Simulation summary

| Compound | Symmetry | Method | Sc 3d orbital occupancy per atom | Occupied Sc 3d band center relative to the valence band maximum [eV] | V 3d orbital occupancy per atom | Occupied V 3d band center relative to the valence band maximum [eV] | Rh 4d orbital occupancy per atom | Occupied Rh 4d band center relative to the valence band maximum [eV] |
|---|---|---|---|---|---|---|---|---|
| ScVRh2Sb2 | Pmn21 | r2SCAN | 1.9 | -2.06 | 3.8 | -1.84 | 8.4 | -3.06 |